Computed values

PW91 predicts that the (10-11) surface of In (space group R-3m) (5.8 Å film) (remark: doubtful) has a DOS within ~0.2 eV of E_F of 0.672 states/eV per atom.
DFT-LDA predicts that BaMnGe(100) (space group P4/nmm, #129) (5.9 Å film) (remark: doubtful: this method may have relaxed the cell to another structure than the given one) has a DOS within ~0.2 eV of E_F of 0.945 states/eV per atom, a DOS spin polarization near E_F of 0.94 % and a maximum spin magnetic moment on a single atom of 1.751 μB.
optB86b-vdW gives a slab model of the (001) surface of PbS (about 12 Å thick, with Hg for the outermost Pb) a DOS within ~0.2 eV of E_F of 0.463 states/eV per atom.
DFT (PBEsol) gives AgInSn(010) (space group Cm, #8) (8.5 Å film) (remark: doubtful) a DOS within ~0.2 eV of E_F of 0.282 states/eV per atom.
PBE+D3 predicts that LiAg2 (space group P2/m) has a DOS within ~0.2 eV of E_F of 0.262 states/eV per atom.
PBE+D3(BJ) gives a free-standing 2D crystal of NbSeTe (space group P63mc, #186) (2 layers) a DOS within ~0.2 eV of E_F of 1.020 states/eV per atom.
DFT (PBE) gives rock-salt HfN(001) (space group Fm-3m, #225) (11.3 Å film) a DOS within ~0.2 eV of E_F of 0.311 states/eV per atom.
DFT (PBE) gives orthorhombic NiGe a DOS within ~0.2 eV of E_F of 0.300 states/eV per atom.
DFT (PBE) gives hcp Ni(11-20) (space group P63/mmc, #194) (7.5 Å film) (remark: doubtful) a DOS within ~0.2 eV of E_F of 1.689 states/eV per atom.
DFT (PBE) predicts that a slab model of the (101) surface of CuO (about 10 Å thick, with S for the outermost O) has a DOS within ~0.2 eV of E_F of 0.492 states/eV per atom.
DFT (PBE) gives La2Pd4CdPb(10-10) (space group P-3m1, #164) (12.1 Å film) a DOS within ~0.2 eV of E_F of 0.598 states/eV per atom.
DFT (PBE) gives ordered PtGe0.5Si0.5(010) (space group P21/m, #11) (7.3 Å film) a DOS within ~0.2 eV of E_F of 0.386 states/eV per atom.
DFT (PBE) predicts that NbMnGe4(100) (space group C2/m, #12) (8.4 Å film) has a DOS within ~0.2 eV of E_F of 0.674 states/eV per atom, a DOS spin polarization near E_F of 0.90 % and a maximum spin magnetic moment on a single atom of 2.262 μB.
DFT (PBEsol) gives V2C (space group P-3m1, #164) a DOS within ~0.2 eV of E_F of 0.534 states/eV per atom and an average Fermi velocity of 2.228 10⁵ m/s.
DFT (PBE) gives Nb2W2Mo (space group C2/m, #12) a DOS within ~0.2 eV of E_F of 0.500 states/eV per atom.
optB88-vdW gives trigonal IrTe2(10-10) (13.6 Å film) a DOS within ~0.2 eV of E_F of 0.743 states/eV per atom.
DFT-LDA predicts that a slab model of the (010) surface of WMo2 (about 9 Å thick ({110} on the underlying cubic axes), with Re for the outermost Mo) has a DOS within ~0.2 eV of E_F of 0.950 states/eV per atom.
PW91 gives ordered MoGe0.5Si1.5(010) (space group Amm2, #38) (9.1 Å film) a DOS within ~0.2 eV of E_F of 0.452 states/eV per atom.
DFT (PBEsol) gives FeCoNi(010) (space group Imm2, #44) (7.0 Å film) a DOS within ~0.2 eV of E_F of 1.187 states/eV per atom, a DOS spin polarization near E_F of -70.29 % and a maximum spin magnetic moment on a single atom of 2.818 μB.
DFT (PBE) gives Ti2HgSn (space group Pmmm, #47) a DOS within ~0.2 eV of E_F of 0.788 states/eV per atom and an average Fermi velocity of 2.897 10⁵ m/s.
DFT-LDA predicts that CoNiB2(100) (space group Pmn21, #31) (8.9 Å film) has a DOS within ~0.2 eV of E_F of 0.556 states/eV per atom.
PW91 gives the (001) surface of Co (space group Fm-3m) (5.3 Å film) a DOS within ~0.2 eV of E_F of 1.486 states/eV per atom, a DOS spin polarization near E_F of -78.85 % and a maximum spin magnetic moment on a single atom of 1.873 μB.
r2SCAN meta-GGA gives the (100) surface of HfTiSi2 (space group Pmn21) (3.7 Å film) a DOS within ~0.2 eV of E_F of 0.574 states/eV per atom.
DFT (PBE) gives MoRh(11-20) (space group P-6m2, #187) (4.1 Å film) a DOS within ~0.2 eV of E_F of 1.515 states/eV per atom.
DFT (PBEsol) predicts that hexagonal close-packed Ag has a DOS within ~0.2 eV of E_F of 0.287 states/eV per atom and an average Fermi velocity of 13.04 10⁵ m/s.
DFT-LDA gives hcp Y(11-20) (10.8 Å film) a DOS within ~0.2 eV of E_F of 1.946 states/eV per atom.
LDA (VWN) predicts that TaNb2 (space group Fmmm, #69) has a DOS within ~0.2 eV of E_F of 1.476 states/eV per atom and an average Fermi velocity of 4.652 10⁵ m/s.
DFT-LDA predicts that a (001)-oriented surface of cuprostibite (Cu2Sb) (18.4 Å film) (remark: doubtful) has a DOS within ~0.2 eV of E_F of 0.382 states/eV per atom.
PBE+D3(BJ) gives a free-standing 2D crystal of TaVS5 (space group Pmm2, #25) (2 layers) a DOS within ~0.2 eV of E_F of 0.261 states/eV per atom.
r2SCAN meta-GGA gives Mo6C5(110) (space group C2/m, #12) (4.4 Å film) a DOS within ~0.2 eV of E_F of 0.746 states/eV per atom.
DFT (PBE) predicts that the (11-20) surface of CaZrSb2 (space group R-3m) (6.3 Å film) has a DOS within ~0.2 eV of E_F of 0.905 states/eV per atom.
r²SCAN+rVV10 predicts that CdO (space group Fm-3m) has a DOS within ~0.2 eV of E_F of 0.061 states/eV per atom.